First-principles data

reaction Ru(dmbd)(CO)3* → Ru(CH3C(CH2)C(CH2)CH2)(CO)3* + H* on Ru(10-15) precovered with 11.8 H per nm², 1.69 nm² cell, dmbd: 2,3-dimethylbutadiene / optB88-vdW//rev-vdW-DF2 (remark: the same calculation in rev-vdW-DF2 missed its lab check on clean surfaces' barriers; an adsorbed state may be short-lived; it may split as it lands) / activation barrier from the adsorbed reactant 1.71 eV
Si₂H₆(ads) → 2 SiH₃(ads) on Rh(211) with 5.6 preadsorbed Cl atoms per nm², cell cross-section 1.07 nm^2 / r2SCAN+rVV10//rev-vdW-DF2 (remark: the same calculation in rev-vdW-DF2 missed its lab check on clean surfaces' barriers; an adsorbed state may be short-lived; only a state on top of the layer, and a chemisorbed one may have been missed; it may split as it lands; the path may rise further; only an estimate, as no saddle converged; the slab's lower magnetic state isn't used; the top lies below the separated reactants or products) / activation barrier from the adsorbed reactant -0.15 eV
the reaction Ir(MeCp)(cod)* → Ir(cyclo[CCH2CH2CHCHCH2CH2CH])(MeCp)* + H* on Ir(211) precovered with 7.7 CO per nm², 1.82 nm² cell, cod: 1,5-cyclooctadiene / rev-vdW-DF2 (remark: this method missed its lab check on clean surfaces' barriers) / activation barrier from the adsorbed reactant 1.09 eV / energy of the transition state relative to the gas-phase reactant -0.28 eV
reaction RuCp2* → Ru(cyclo[CCHCHCHCH])(Cp)* + H* on Al-terminated RuAl(100) precovered with 3.1 CH3CH(CH2)CH3 per nm², cell cross-section 1.61 nm^2 / optB88-vdW//rev-vdW-DF2 (remark: the same calculation in rev-vdW-DF2 missed its lab check on clean surfaces' barriers; the saddle has no imaginary mode on a rigid slab) / activation barrier from the adsorbed reactant 1.27 eV / energy of the transition state relative to the gas-phase reactant 0.40 eV / energy of the transition state less that on the clean surface, both relative to the gas 0.04 eV
decomposition of surface-bound NHNH to 2 surface-bound NH fragments on the Pt(111) facet / rev-vdW-DF2 (remark: this method missed its lab check) / activation barrier from the adsorbed reactant 1.41 eV / energy of the transition state relative to the gas-phase reactant -0.21 eV
reaction Al(CH3CH(CH2)CH3)(iPr-amd)* → Al(iPr-amd)* + CH3CH(CH2)CH3* on Al/Cu-terminated θ-CuAl2(101), iPr-amd: N,N'-diisopropylacetamidinate / r2SCAN+rVV10//rev-vdW-DF2 (remark: the same calculation in rev-vdW-DF2 missed its lab check) / activation barrier from the adsorbed reactant 0.67 eV
elementary step Si₃H₈* → SiH₃SiHSiH₃* + H* on the Si termination of Mo₃Si(110) at 5.9 nm⁻² I precoverage, cell cross-section 1.35 nm^2 / RPBE//rev-vdW-DF2 (remark: it may split as it lands; the layer rearranges into a higher form than its reference, and a lower one may exist; the reactant is unbound in this method, so this means little) / activation barrier from the adsorbed reactant 2.13 eV
reaction Al(N(CH3)2)(Me-amd)* → Al(N(CH3)2)* + Me-amd* on Al-terminated Ni2Al3(10-11), Me-amd: N,N'-dimethylacetamidinate / r2SCAN+rVV10//rev-vdW-DF2 (remark: the same calculation in rev-vdW-DF2 missed its lab check) / activation barrier from the adsorbed reactant 0.83 eV
bond-breaking step that turns adsorbed PF₂ into adsorbed PF plus fluorine adatom on Co/Si-terminated CoSi₂(110) / RPBE//rev-vdW-DF2 / activation barrier from the adsorbed reactant 0.69 eV
reaction CH₂NCCH* → CHCN* + CH₂* on Al/Cu-terminated η2-CuAl(001) (axes b < c < a) / rev-vdW-DF2 (remark: this method missed its lab check) / activation barrier from the adsorbed reactant 1.36 eV / energy of the transition state relative to the gas-phase reactant -2.14 eV